Computed values

RPBE gives Al-site Co at the coincidence interface of IrAl(110) on O-terminated α-quartz SiO2(0001) (one impurity atom per 1.27 nm², near-coincidence match of 10:6 surface cells, in-plane rotation 0°, misfit accommodated by straining SiO2 1.4% and -0.6%) (remark: not checked against measurements; an idealized interface, with no sites tried inside the SiO2; the partner has distorted) a ΔE_seg for the lowest-energy segregation site, bulk IrAl substitutional reference (negative = attractive) of 0.46 eV.
r²SCAN gives Mo substituting for Ir at the Σ5 (310)[001] symmetric tilt grain boundary in CsCl-type IrAl (substituting for Ir 1.3 Å from the boundary plane, one solute atom per 0.85 nm²) (remark: not checked against measurements) a segregation energy E_seg (zero: solute substituting in bulk IrAl, negative: bound) of 0.70 eV.